{"formula": "IrNi2PdSi2", "sg": "P4mm, no. 99", "xc": "DFT (r2SCAN)", "lowest plasmon [eV]": 19.25, "width of hyperbolic range [eV]": 0.00}
{"formula": "Ag2Ga2Sr", "sg": "I4/mmm, no. 139", "xc": "DFT (r2SCAN)", "lowest plasmon [eV]": 8.68}
{"formula": "Pd2PtSn", "sg": "P4/mmm, no. 123", "xc": "DFT (r2SCAN)", "lowest plasmon [eV]": 21.52, "width of hyperbolic range [eV]": 0.00}
{"formula": "CoAl2", "sg": "Fd-3m", "xc": "DFT (r2SCAN)", "lowest plasmon [eV]": 18.28}
{"formula": "Ca3LaIn4", "sg": "R-3m", "xc": "DFT (r2SCAN)", "lowest plasmon [eV]": 10.54}
{"formula": "ScRu3Al2", "sg": "Cmmm", "xc": "DFT (r2SCAN)", "lowest plasmon [eV]": 17.57}
{"formula": "NiPdTe", "sg": "Pnma, no. 62", "xc": "DFT (r2SCAN)", "lowest plasmon [eV]": 16.70}
{"formula": "Cu5Zn", "sg": "C2/m", "xc": "DFT (r2SCAN)", "lowest plasmon [eV]": 10.44}
{"formula": "Pd3Te2Se6", "sg": "R-3", "xc": "DFT (r2SCAN)", "lowest plasmon [eV]": 19.00, "width of hyperbolic range [eV]": 0.00}
{"formula": "BCoMo", "sg": "Pnma, no. 62", "xc": "DFT (r2SCAN)", "lowest plasmon [eV]": 23.94, "width of hyperbolic range [eV]": 0.00}
{"formula": "MnP-type RhSi", "xc": "DFT (r2SCAN)", "lowest plasmon [eV]": 21.33, "width of hyperbolic range [eV]": 0.34}
{"formula": "Al3Co3Si", "sg": "R-3m, no. 166", "xc": "DFT (r2SCAN)", "lowest plasmon [eV]": 18.77}